Simulation summary

| formula | case | functional | remark | bulk energy difference ΔE, parent phase minus monoclinic (P21/c) phase [meV per cation] |
|---|---|---|---|---|
| a free-standing (100) film of 8 cation layers cut from tetragonal (P42/nmc) HfO2 | indexed on a 3.6 × 3.6 × 5.2 Å cell, in-plane lattice relaxed, with areas as cut, bare | r2SCAN on r2SCAN+rVV10 geometries | not checked against measurements | 147.5 |
| a free-standing (011) film of 8 cation layers cut from polar orthorhombic (Pca21) Hf0.5Zr0.5O2 | polar axis c, Hf and Zr in alternate planes, with 1 HF taken up on each face per 37 Å² cell | PBEsol on r2SCAN+rVV10 geometries | not checked against measurements | 55.2 |
| t-ZrO2 (001) slab in vacuum (P42/nmc, 6 cation layers) | planes indexed in a 3.6 Å × 3.6 Å × 5.2 Å cell, 3 O → 2 N exchanges at a coverage of 1 per 26 Å² cell on each face | HSE06 on r2SCAN+rVV10 geometries | not checked against measurements | 95.3 |